Calculated properties

Q: What does r²SCAN+rVV10 give for Ge substituting for Tl in Sr2TlSbO6 (R-3) (1 in 4)?
A: The calculated widest gap in the density of states around EF is 1.548 eV and the calculated energy separation between the highest filled and lowest empty states is 0.000 eV.

Q: What does BLYP give for monoclinic Ti6C3O2 (No. 12)?
A: The formation energy is -1.7 eV per atom.

Q: What does DFT (r2SCAN) give for monoclinic Ga6AlBP4Sb4 (No. 8)?
A: The average bond length from Al to its 4 closest atoms is 2.537 angstrom and the average bond length from B to its 4 closest atoms is 2.264 angstrom.

Q: What does DFT (r2SCAN) give for indium on the lutetium site (In_Lu) in M-type LuTaO4 (sublattice concentration 1/4)?
A: The substitution energy is 6.0 eV.

Task: estimate the hybrid DFT (HSE06) result for tetragonal Mg4Cd4S4TeSe3 (No. 139).
Answer: average volume per atom 21 Å³/atom

Q: What does DFT (r2SCAN) give for the tetragonal MgF2(110) surface (9.8 Å thick layer)?
A: The electron affinity χ is 2.4 eV.

Task: estimate the DFT (r2SCAN) result for the (101) surface of LaTiSb2 (P4/nmm) (11.9 Å film).
Answer: avg. NN distance rNN 2.927 angstrom, slab thickness between the outermost nuclei 11.06 angstrom and smallest interatomic separation 2.673 angstrom

Task: estimate the DFT (PBEsol) result for the tetragonal Cs2CuBrCl6(100) surface (No. 139) (15.0 Å thick layer).
Answer: electron affinity χ 5.9 eV